Computed values

With r2SCAN on r2SCAN+rVV10 geometries, we obtain for an N atom (bonded to 2 C and Ti; one of 3 alike) of gaseous (cyclopentadienyl)tris(dimethylamido)titanium (TiCp(NMe2)3) (isolated molecule) a Bader charge on N in the ground state of -1.24 e, a final-state partial charge on N from Bader analysis, including the charge of the core hole of -1.19 e and a CLS_max − CLS_min for N 1s over like atoms (initial state) of 0.17 eV.

With r2SCAN on r2SCAN+rVV10 geometries, we obtain for a surface N atom (bonded to 4 Ta, and to Si of the adsorbate; 0.3 Å above the adsorbate-free surface's top heavy atom) beside reacted SiCl4 (split into Si (on N) and 4 × Cl (on Ta)) on TaN(100) (cubic, clean, distorted) (coverage 0.65 per nm²) (remark: the thin slab distorts; the surface is metastable, as it has a lower form; other products may be lower) a Bader charge on N in the ground state of -1.81 e and a final-state partial charge on N from Bader analysis, including the charge of the core hole of -1.51 e.

With DFT (r2SCAN), we obtain for interstitial H in β-Si3N4 (P63/m) (charge +1) a Bader atomic charge at a single N site (distance to defect centre: 1.1 Å) of -2.13 e, a Bader atomic charge at a single N site (distance to defect centre: 1.6 Å) of -2.27 e, an average net Bader charge of 3 silicon atoms at a distance of 2.2 Å from the defect centre of 3.08 e, an average net Bader charge of 3 silicon atoms at a distance of 2.5 Å from the defect centre of 3.08 e, an average net Bader charge of 3 nitrogen atoms at a distance of 2.5 Å from the defect centre of -2.31 e and an average net Bader charge of 3 nitrogen atoms at a distance of 3.0 Å from the defect centre of -2.31 e.

Calculations on an N atom (in C2H6N; bonded to 2 C, and to Ti of the surface) of the adsorbed product of the step Hf(NMe2)4 → Hf(NMe2)3* + NMe2* on TiN(100) (clean surface) (coverage 0.86 per nm²) with r2SCAN on r2SCAN+rVV10 geometries (remark: the program warned about the relaxation's electronic state; the product may have lower forms) yield a Bader charge on N in the ground state of -1.24 e.

Calculations on an N atom (bonded to 3 C; one of 2 alike) of intact adsorbed 1,3-dimethylimidazol-2-ylidene on amorphous HfO2 with 6.7 OH per nm² (coverage 0.84 per nm²) with r2SCAN on r2SCAN+rVV10 geometries (remark: one small patch, and a learned potential made the glass) yield a Bader charge on N in the ground state of -1.33 e, a final-state partial charge on N from Bader analysis, including the charge of the core hole of -1.21 e, a Bader electrons gained by the adsorbate upon core-hole creation (overestimates the charge transfer) of 0.13 and a CLS_max − CLS_min for N 1s over like atoms (initial state) of 0.06 eV.

Calculations on an N atom (in a molecule with no bond to the surface; bonded to 2 C and Zr; one of 3 alike) of intact adsorbed ZrCp(NMe2)3 on amorphous SiO2 with 4.1 OH per nm² (coverage 0.69 per nm²) with r2SCAN on r2SCAN+rVV10 geometries (remark: one small patch, and a learned potential made the glass; the surface is metastable, as it has a lower form; at best metastable, as a reacted form is lower) yield a Bader charge on N in the ground state of -1.28 e, a final-state partial charge on N from Bader analysis, including the charge of the core hole of -1.21 e, a Bader electrons gained by the adsorbate upon core-hole creation (overestimates the charge transfer) of 0.06 and a CLS_max − CLS_min for N 1s over like atoms (initial state) of 0.33 eV.

With r2SCAN (VASP), we obtain for N interstitial at the (111) intrinsic stacking fault in Al (Fm-3m) a QTAIM charge of N at the energetically most favorable site in the fault of -2.5 e, a d_min(N–Al) at the minimum-energy site in the fault of 1.855 Å, a net atomic charge of N from Bader analysis, far from the fault of -2.5 e, a shortest N–Al bond length far from the fault of 1.852 Å and a relaxation volume at a bulk-like site far from the fault plane of 11.6 Å^3.

With DFT (r2SCAN), we obtain for the point defect W(Ga) in GaN (charge +3, atom: N with 1 W at 1.88 Å and 3 Ga at 2.08 Å, 1.9 Å from the defect) a ground-state Bader charge of N of -1.48 e and a N Bader charge variation ΔQ with respect to the perfect lattice of 0.13 e.